Simulation summary

Calculations on Zr4MoCo in I422 with WC yield a DOS within ~0.2 eV of E_F of 1.274 states/eV per atom.